We ran r2SCAN+rVV10 on the reaction N-H* + AlHMe2 → N-AlMe2* + H2 (AlHMe2 = hydridodimethylaluminium) on NH₂/NH-terminated amorphous Si₃N₄ (4.3 NH₂/nm², 4.3 NH/nm²) (1.16 nm² supercell) (remark: its edge-sharing tetrahedra may be unusually reactive; one patch of a glass that a learned potential made; the slab has a lower form) and found that its length of the new Al-N bond in the product is 1.85 Å.